At the r2SCAN on HSE06 geometries level, Mn on Si's site in 3C-SiC [F-43m] (3C polytype, charge 0, spin 3/2, about Cs symmetry, nucleus: C with 3 Si at 1.87 to 1.89 Å and 1 Mn at 1.97 Å, 1.97 Å from the atom with the most spin, mean of 2 alike) shows a Voronoi spin population of the atom of -0.105 electrons. At the ωB97M-V//r2SCAN+rVV10 level, the reaction O-TaCl4* + AlHMe2 → O-TaHCl3* + AlMe2Cl (ligand swap with a co-reactant; following O-H* + TaCl5 → O-TaCl4* + HCl; the grafted Ta is bonded to one O and one OH of the surface) on α-cristobalite SiO2(101) with 4.9 single silanols per nm² (1.63 nm² cell) (remark: not checked against measurements; that state lies past the path's highest saddle) shows an adsorption energy of the reactant before it reacts (negative values mean binding) of -1.42 eV. According to RPBE, F at the Σ5 (001) twist grain boundary in fcc Cu (one solute atom per 0.64 nm²) (remark: the same calculation in r2SCAN missed its lab check) has a segregation energy at the most stable site, relative to a substitutional site in bulk Cu (negative = favorable segregation) of -0.64 eV. At the ωB97X-D3(BJ) level, the gas-phase protolysis Al(CH3CH(CH3)O)(CH3)2 + HI → Al(CH3CH(CH3)O)(CH3)I + CH4 shows an activation entropy at 298 K and 1 bar relative to the separated reactants on the singlet surface of -161.5 J/(mol K) and a ΔE_ZPE (singlet TS minus separated reactants) of 2.0 kJ/mol.